Calculated properties

Formula & Symmetry & Case & Functional & Remark & V/N [A^3/atom] \\
\hline
cubic Ba2CoSbO6 & Fm-3m, no. 225 & - & PET-OMat-S (machine-learned potential) & not the ground state & 13.7 \\
rhombohedral ordered Rb0.8Li0.2H & R-3m, no. 166 & - & r2SCAN & - & 23.0 \\
tetragonal Mg2ZnO3 & I4/mmm, no. 139 & uniaxial strain ∥ [001]: +1.6% & PBEsol & - & 9.6 \\
tetragonal Au2SbCuIn2 & P-4m2, no. 115 & - & r2SCAN & - & 22.4 \\